DFT results

Formula & Space group & Method & Valence-band separation E_v1 − E_v2 [eV] \\
\hline
Mg2NbN3 & C2/m & DFT-r2SCAN & 0.00 \\